Calculated properties

Compound, Symmetry, Case, Functional, Work function φ [eV]
(11-21) Sr3GeO surface, P63/mmc, -, r2SCAN meta-GGA, 2.6
(2 0 -1) Ta2LaO6 surface, C2/m, -, r2SCAN+rVV10, 4.0
BaLa5Sb6, C2/m, (131) surface, r2SCAN meta-GGA, 4.2
(0 0 1) MnReB4 surface, Pmma, -, r2SCAN meta-GGA, 4.5